DFT results

TASK predicts that neutral mercury on the lithium site (Hg_Li) in Li2HgBr4 (I-42m, No. 121) (35-atom simulation cell) has a net spin moment of the cell of 0.992 μB and a largest spin moment on one atom of 0.392 μB.
DFT (PBEsol) gives CsMgTlTe2 (C2/m) a bulk modulus of 14 GPa.
r2SCAN meta-GGA gives TiMo3S6Se2 (Pmm2, No. 25) a density of states within about 0.4 eV of the Fermi level of 0.332 states/eV per atom.
r2SCAN meta-GGA predicts that the (10-10) surface of CaPt2 (P63/mmc) (13.9 Å film) has a density of states within about 0.2 eV of the Fermi level of 0.583 states/eV per atom.
DFT (PBEsol) gives HfZn2Ga2 (Cmcm) an elastic Debye temperature of 360.0 K.
DFT (PBEsol) gives a (100) slab of BaCdBiF (film thickness ~9 Å, plane indexed on the ordered lattice, P replacing the outermost Bi atoms) an ionization energy of 2.52 eV.
HSEsol gives the (110) face of CsCl-type UAs (slab thickness = 14.6 Å) (remark: doubtful: the result may have an error that comes from the set-up or the analysis) a largest spin moment on one atom of 2.486 μB.
vdW-DF-C09 predicts that a silver-on-aluminum substitution (Ag_Al) (site 3 of 3) in RuAl6 (Cmcm, No. 63) (substituted fraction x = 1/24) (remark: doubtful: it includes the strain energy of another functional's geometry) has a substitution energy of 0.28 eV.
HSE06 hybrid DFT predicts that the (100) face of Pd2Au3Sn2 (C2/m, No. 12) (slab thickness = 9.2 Å) has a calculated band gap of 0.00 eV.
PET-MAD-S 1.6 (machine-learned potential) predicts that a neutral Pt vacancy (site 1 of 3) in Sr2Pt4Zn3Ga (P-4m2) (30-atom cell, from the pure elements) has a formation energy of 1.42 eV.
r2SCAN meta-GGA gives the (100) surface of SrGaAlSe4 (P4/nbm) (7.7 Å film) a surface energy of 0.25 J/m2.
HISS predicts that Ti5Mo (Cmmm, No. 65) has a calculated band gap of 0.00 eV.